Computed values

Crystal; Symmetry; System; measured; Functional; Remark; Result
NbRu2RhAl2; P4mm; -; -; DFT (PBEsol); -; "elastic constant C33 336.1 GPa; elastic constant C44 105.3 GPa; Poisson's ratio (Hill average) 0.312; longitudinal speed of sound in a polycrystal 6.237 km/s; transverse speed of sound in a polycrystal 3.261 km/s; elastic Debye temperature 450.4 K"
Hf2S5Se3Sn2; #156; neutral interstitial Hf, 48-atom supercell, referenced to the pure elements; -; DFT (LDA); doubtful: it includes the strain energy of another functional's geometry; formation energy -1.93 eV
aluminium monoxycarbide; #122; neutral H interstitial, 32-atom supercell, referenced to the pure elements; -; vdW-DF; doubtful: it includes the strain energy of another functional's geometry; formation energy 2.44 eV
RhSi2; #64; neutral vacancy on the Rh sublattice, 48-atom host supercell; -; DFT (PBEsol); -; density of states within about 0.4 eV of the Fermi level 0.323 states/eV per atom
Ba2S3Sr; #164; (10-10) face, thickness t = 11.4 Å; -; hybrid DFT (HSE06); -; "mean distance to the nearest neighbour 2.928 Å; distance between the film's outermost nuclei 9.847 Å; shortest distance between two atoms 2.797 Å"
Co6FeP4; #187; -; -; hybrid DFT (HSE06); not the ground state; "density of states within about 0.4 eV of the Fermi level 0.189 states/eV per atom; spin polarisation near the Fermi level 21.92 %; largest spin moment on one atom 3.249 μB"
SiGe; C2; (100) surface, 7.9 Å film, hydrogen-capped; Si0.5Ge0.5 (alloy, amorphous): optical gap 1.43 eV (film, hydrogenated a-Si,Ge:H, about 50 at.% Ge, magnetron sputtered, Tauc plot); TPSS; -; theoretical band gap 1.81 eV
Ti6CuRhPt4; I4/mmm; -; -; vdW-DF3-opt1; -; theoretical band gap 0.00 eV
Bi2S3Te3Y8; #12; -; -; optB88-vdW; -; density of states within about 0.4 eV of the Fermi level 0.432 states/eV per atom
MgLa3Al; Cmcm; (001) surface, 5.4 Å film; -; r²SCAN+D3(BJ)+SOC; -; surface energy 0.92 J/m²
MgNiSc; #123; -; -; hybrid DFT (HSE06); -; density of states within about 0.4 eV of the Fermi level 0.465 states/eV per atom
AsCl6Na2Rb; #148; -; -; DFT (r2SCAN); -; theoretical band gap 4.03 eV